* NaAlSe2 (I4/mcm, tetragonal): r2SCAN+rVV10 calculated Eg^dir 3.32 eV
* AcBr3 (P6_3/m, hexagonal): HSE06 calculated Eg^dir 5.17 eV
* FeAs3O6 (R3c, rhombohedral): r2SCAN+U calculated Eg^dir 0.72 eV
* BaMn(CO3)F2 (P63/m): r2SCAN+U calculated Eg^dir 4.59 eV